When a Zn atom (bonded to 4 O; 3.43 Å from the defect) at an O vacancy holding one H (charge +1; as H on metal; the missing O was bonded to 1 In and 3 Zn; nearest metals Zn at 1.8 Å, Zn at 2.0 Å, In at 2.2 Å, Zn at 2.6 Å and Ga at 3.3 Å) in a-InGaZnO4 is calculated with r²SCAN (remark: not checked against measurements; a learned potential made the glass; without the cell's charged background, about 0.2 eV higher per unit of positive charge; with the core hole its sign may differ), the Zn 1s binding energy shift in the initial-state approximation, relative to the Zn mean in the pristine film is 0.26 eV and the initial-state ΔBE(Zn 1s) vs. the same atom without the defect is 0.05 eV.